Computed values

RbVN<sub>2</sub> [No. 122]
functional: MACE-MPA-0 (machine-learned potential)
remark: doubtful: the cell is unstable against strain in DFT
elastic stiffness coefficient c<sub>11</sub>: 112.0 GPa
elastic stiffness coefficient c<sub>12</sub>: 24.67 GPa
elastic stiffness coefficient c<sub>13</sub>: 50.55 GPa
elastic stiffness coefficient c<sub>33</sub>: 75.93 GPa
elastic stiffness coefficient c<sub>44</sub>: -5.24 GPa

bcc Hf
functional: PET-OMat-S (machine-learned potential)
elastic stiffness coefficient c<sub>11</sub>: 71.05 GPa
elastic stiffness coefficient c<sub>12</sub>: 94.12 GPa
elastic stiffness coefficient c<sub>44</sub>: 48.98 GPa